Eu₂Y₂Se₅ (Pbam, #55) by r²SCAN => enthalpy of formation -2.25 eV/atom
Mg₂HfSe₄ (Cmmm, #65) by r2SCAN+rVV10 => crystal density 5.60 g/cm^3, energy above the convex hull of competing phases 23 meV atom⁻¹, atomization energy per atom 4.50 eV/atom
Ag₃Al (I4/mmm, #139), spin-paired calculation by r²SCAN => calculated energy band gap 0.00 eV
BiTeS₄ (C2, #5), spin-paired calculation by r2SCAN+rVV10 => calculated energy band gap 1.03 eV
BaAu2NbS4 (P-1) by r²SCAN => largest atomic magnetic moment 0.31 μB, saturation magnetic polarisation Js 0.00 T, energetic preference for ferromagnetism over the lowest-lying alternative ordering -27 meV per magnetic atom
FeIr (Pm-3m) by r2SCAN with spin-orbit coupling in second variation => orbital magnetic moment of the most magnetic atom (r2SCAN) 0.079 μB
LaYNi₂Te₅ (P1, #1) by r2SCAN+rVV10 => total magnetic moment per atom 0.02 μB/atom
barium trimolybdate(001) (P2₁/c, #14) by r²SCAN (remark: perhaps lowered by a distortion) => surface energy per unit area 0.32 J m-2
Mg₂Fe₂O₅ (P3̄m1, #164) by r²SCAN => G 50 GPa, E 127 GPa
LaBiZnO₄ (P4̄2₁m, #113) by r2SCAN+rVV10 => total magnetic moment per atom 0.00 μB/atom
Ba₃SnO₅ (Immm, #71), spin-paired calculation by r²SCAN => enthalpy of formation -2.60 eV/atom
Sn2BiF (P-62c) by r2SCAN+rVV10 => cell volume per atom 29.5 Å³/atom
BaHg2(AsO4)2 (C2/m) by HSE => calculated Eg (direct) 3.11 eV
Ir₆Ge (C2/m, #12) by r²SCAN => crystal density 19.60 g/cm^3, energy above the convex hull of competing phases 70 meV atom⁻¹, atomization energy per atom 6.69 eV/atom, density of states at the Fermi level 0.72 per eV per atom
La2CoTiS5 (Pnma) by r2SCAN+rVV10 => crystal density 4.97 g/cm^3, energy above the convex hull of competing phases 23 meV atom⁻¹, atomization energy per atom 5.67 eV/atom
TiTa₄Se₆S₂ (P6₃/mmc, #194) by r2SCAN+rVV10 => cell volume per atom 20.2 Å³/atom
In₂BiSb (P2/m, #10) by r2SCAN+rVV10 => cell volume per atom 34.7 Å³/atom
RuSF₂ (P3₁21, #152) by r2SCAN+rVV10 => calculated Eg (direct) 0.20 eV
Ba3YInSb4 (P21/c) by r²SCAN => total magnetic moment per atom 0.00 μB/atom
cupric oxide (P4₂/mmc, #131) by r2SCAN+rVV10 => enthalpy of formation -0.79 eV/atom; vs experimental value: CuO (C2/c): formation enthalpy -157 kJ/mol (298 K)
NbMo₆S₈ (R3̄, #148) by r²SCAN => G 52 GPa, E 133 GPa
Fe₃GaN₄ (I4̄2m, #121) by r²SCAN => cell volume per atom 11.2 Å³/atom
GdNbSiN₄ (Pnma, #62) by r²SCAN => calculated Eg (direct) 1.62 eV
Ti₂GeWN₆ (R3̄m, #166) by r²SCAN => cell volume per atom 11.5 Å³/atom
TaAsTe (Immm, #71) by a search for other structures (r2SCAN, from learned potentials' guesses) => energy of the lowest competing structure found in a search relative to this crystal 28 meV atom⁻¹
CoNiCu₃ (R3̄m, #166) by r²SCAN (remark: the magnetic order is undecided) => largest atomic magnetic moment 1.95 μB, saturation magnetic polarisation Js 0.00 T, absolute spin polarisation at the Fermi level 0.00 %, energetic preference for ferromagnetism over the lowest-lying alternative ordering -1 meV per magnetic atom
BeP (P4₂/mnm, #136) by r2SCAN+rVV10 => crystal density 2.32 g/cm^3, atomization energy per atom 4.06 eV/atom
Ba₆Si (R3̄, #148) by r²SCAN => crystal density 3.23 g/cm^3, atomization energy per atom 2.51 eV/atom, density of states at the Fermi level 1.42 per eV per atom
BeB2O4 (R-3) by r²SCAN => cell volume per atom 7.1 Å³/atom
Pd₂ZrO₆ (P3̄1m, #162), spin-paired calculation by r2SCAN+U => calculated energy band gap 1.53 eV
WNi₃P₄ (P2₁/c, #14) by r2SCAN+rVV10 => crystal density 7.82 g/cm^3, energy above the convex hull of competing phases 44 meV atom⁻¹, atomization energy per atom 5.13 eV/atom, density of states at the Fermi level 0.29 per eV per atom
SrMn7O8 (P3m1) by r2SCAN+U => energy gain ΔE of the lowest spin order identified, collinear or noncollinear, vs. the candidate's own order 1.7 meV per magnetic atom, energy gain of noncollinear order at fixed geometry 3.7 meV per magnetic atom, energy gain of noncollinear order over the lowest collinear state 1.7 meV per magnetic atom, energy gain of noncoplanar order over the lowest coplanar or collinear state 0.0 meV per magnetic atom, stabilisation of the most favourable collinear or non-collinear magnetic structure with respect to FM 111 meV per magnetic atom